crystal, system, functional, remark, net Bader charge on the adsorbate's original atoms [e]
XeF2 on clean Al(111), "coverage 0.91 per nm², reacted: split into Xe (unbound) and 2 × F (on Al), 2 Xe-F bonds opened", r²SCAN+rVV10, some Bader basins are ill defined, -1.82
GeH4 on clean Ti(0001), "coverage 0.84 per nm², reacted: split into GeH (on Ti) and 3 × H (on Ti), 3 Ge-H bonds opened", r²SCAN+rVV10, the slab's magnetism is unchecked; the slab's magnetism is probably much exaggerated; some Bader basins are ill defined, -3.13